First-principles data

According to HSE06+D3(BJ), ZrSeTe (P3m1, No. 156) (remark: doubtful) has a calculated band gap of 0.21 eV.